{"compound": "a-Si (2.262 g/cm3)", "method": "r2SCAN+rVV10", "remark": "a learned potential made the glass; this method failed its lab check; its conductivities tend to be low", "κ_AF at room temperature [W m⁻¹ K⁻¹]": 0.872, "α(300 K) [mm²/s]": 0.533}
{"compound": "a-Si₀.₆₃Ca₀.₃₇O₀.₆₂₁N₀.₆₇₃", "method": "r2SCAN+rVV10", "remark": "a learned potential made the glass; this method failed its lab check; its conductivities tend to be low", "κ_AF at room temperature [W m⁻¹ K⁻¹]": 0.924, "α(300 K) [mm²/s]": 0.448}
{"compound": "a-Ga₂₃Ge₁₀Se₅₄S₁₃", "method": "r2SCAN+rVV10", "remark": "a learned potential made the glass; this method failed its lab check; its conductivities tend to be low", "κ_AF at room temperature [W m⁻¹ K⁻¹]": 0.180, "α(300 K) [mm²/s]": 0.128}
{"compound": "a-Ge₂₅S₇₅", "method": "r2SCAN+rVV10", "remark": "a learned potential made the glass; this method failed its lab check; its conductivities tend to be low", "κ_AF at room temperature [W m⁻¹ K⁻¹]": 0.178, "α(300 K) [mm²/s]": 0.139}
{"compound": "amorphous 78.5HfO₂–10.5Y₂O₃–11SiO₂ (mol%)", "method": "r2SCAN+rVV10", "remark": "a learned potential made the glass; this method failed its lab check; its conductivities tend to be low", "κ_AF at room temperature [W m⁻¹ K⁻¹]": 0.796, "α(300 K) [mm²/s]": 0.323}
{"compound": "a-C₉₀H₁₀ (2.588 g/cm3)", "method": "r2SCAN+rVV10", "remark": "a learned potential made the glass; this method failed its lab check; its conductivities tend to be low", "κ_AF at room temperature [W m⁻¹ K⁻¹]": 1.88, "α(300 K) [mm²/s]": 0.984}
{"compound": "a-Ge₃₀Sb₁₈Te₅₂", "method": "r2SCAN+rVV10", "remark": "a learned potential made the glass; this method failed its lab check; its conductivities tend to be low", "κ_AF at room temperature [W m⁻¹ K⁻¹]": 0.165, "α(300 K) [mm²/s]": 0.132}
{"compound": "amorphous Si57C37H6 at 2.329 g/cm³", "method": "r2SCAN+rVV10", "remark": "a learned potential made the glass; this method failed its lab check; its conductivities tend to be low", "κ_AF at room temperature [W m⁻¹ K⁻¹]": 0.842, "α(300 K) [mm²/s]": 0.467}
{"compound": "amorphous Zr87Hf13 oxide", "method": "r2SCAN+rVV10", "remark": "a learned potential made the glass; this method failed its lab check; its conductivities tend to be low", "κ_AF at room temperature [W m⁻¹ K⁻¹]": 1.05, "α(300 K) [mm²/s]": 0.409}
{"compound": "amorphous 44.6In₂O₃–20.7Al₂O₃–19.8WO₃–14.9ZnO (mol%)", "method": "r2SCAN+rVV10", "remark": "a learned potential made the glass; this method failed its lab check; its conductivities tend to be low", "κ_AF at room temperature [W m⁻¹ K⁻¹]": 0.700, "α(300 K) [mm²/s]": 0.290}
{"compound": "a-Ge₁₃Te₅₅Se₃₂", "method": "r2SCAN+rVV10", "remark": "a learned potential made the glass; this method failed its lab check; its conductivities tend to be low", "κ_AF at room temperature [W m⁻¹ K⁻¹]": 0.128, "α(300 K) [mm²/s]": 0.109}
{"compound": "a-Sb₃₀Ge₂₆Se₄₄", "method": "r2SCAN+rVV10", "remark": "a learned potential made the glass; this method failed its lab check; its conductivities tend to be low", "κ_AF at room temperature [W m⁻¹ K⁻¹]": 0.165, "α(300 K) [mm²/s]": 0.120}
{"compound": "amorphous 82Ta₂O₅–18Al₂O₃ (mol%)", "method": "r2SCAN+rVV10", "remark": "a learned potential made the glass; this method failed its lab check; its conductivities tend to be low", "κ_AF at room temperature [W m⁻¹ K⁻¹]": 0.682, "α(300 K) [mm²/s]": 0.309}
{"compound": "amorphous 60In₂O₃–20.8ZnO–19.2GeO₂ (mol%)", "method": "r2SCAN+rVV10", "remark": "a learned potential made the glass; this method failed its lab check; its conductivities tend to be low", "κ_AF at room temperature [W m⁻¹ K⁻¹]": 0.746, "α(300 K) [mm²/s]": 0.301}
{"compound": "amorphous B49H30N21 at 2.651 g/cm³", "method": "r2SCAN+rVV10", "remark": "a learned potential made the glass; the glass is under strong stress; this method failed its lab check; its conductivities tend to be low", "κ_AF at room temperature [W m⁻¹ K⁻¹]": 1.78, "α(300 K) [mm²/s]": 0.707}
{"compound": "amorphous Ge27Ga14Si13Te46", "method": "r2SCAN+rVV10", "remark": "a learned potential made the glass; this method failed its lab check; its conductivities tend to be low", "κ_AF at room temperature [W m⁻¹ K⁻¹]": 0.157, "α(300 K) [mm²/s]": 0.121}